Computed values

At the DFT-PBEsol level, cubic Cs6TeSO8F2 [F-43m] shows a formation energy of -1.88 eV per atom.

At the DFT-HSE06 level, rhombohedral Sc4RhNi2 [R-3m] (remark: doubtful: it includes the strain energy of another functional's geometry) shows a formation energy of -0.64 eV per atom.

At the PET-OMat-S (machine-learned potential) level, monoclinic Y3LuAs2SbBi [Pm] shows a formation energy of -1.23 eV per atom.

At the DFT (LDA) level, tetragonal Ta4CoSi [I422] (remark: doubtful: it includes the strain energy of another functional's geometry) shows a formation energy of -0.45 eV per atom.